First-principles data

cubic CuBC₄N₄ in P4̄3m was studied in DD-r²SCANH with spin-orbit coupling, where its calculated band gap equals 6.32 eV.
α-MnS in Fm3̄m was studied in DFT-HSE06, where its calculated band gap equals 2.94 eV.